At the DFT (r2SCAN) level, hexagonal KSF (No. 186) shows a max. polar LO freq. of 802 cm-1. According to DFT (r2SCAN), Zn3Ti2O7 (No. 36) has a max. polar LO freq. of 746 cm-1. At the DFT (r2SCAN) level, B8O (No. 8) shows a max. polar LO freq. of 1172 cm-1. According to DFT (r2SCAN), YNbPt2Sn2 (No. 31) has a max. polar LO freq. of 235 cm-1. According to r2SCAN and r2SCAN+rVV10, CuAu-ordered copper indium ditelluride has a max. polar LO freq. of 192 cm-1. At the r2SCAN and PBEsol+U level, Sr2Cu2CoO2Se2 (No. 139) shows a max. polar LO freq. of 518 cm-1. According to r2SCAN and r2SCAN+rVV10, Cs2NaBiCl6 (Fm-3m) (remark: has imaginary modes) has a max. polar LO freq. of 274 cm-1. At the PBEsol+U level, spinel nickel orthogermanate shows a max. polar LO freq. of 741 cm-1.